First-principles data

InAlP₂ (#115), iron interstitial defect (Feᵢ)
functional: r2SCAN with HSE06 band edges
remark: a lower state may be missing
zero phonon line (hole capture at charge 0): 1.55 eV
relaxation energy (hole capture at charge 0): 0.28 eV
mean phonon energy (hole capture at charge 0): 27 meV
lower bound on the Huang Rhys factor (hole capture at charge 0): 10.1
classical barrier to nonradiative capture (hole capture at charge 0): 1.47 eV
emission width at 300 K (hole capture at charge 0): 0.29 eV